GGA-PBE run on C1 Nb1 P1 V1 (space group P-6m2), biaxially strained by -2.4% in the (10-10) plane finished: cell volume per atom = 12 Å3/atom
GGA-PBE run on Cl1 K1 finished: static ε_r = 6; vs expt.: static permittivity = 5.03 (298 K, at 0.01 MHz)
HSE06 run on double perovskite La2CrFeO6 (space group R-3) finished: net magnetic moment μ = 0.2 μB per atom
rev-vdW-DF2 run on Co5 Fe3 Pt8 (space group Amm2) finished: net magnetic moment μ = 1.3 μB per atom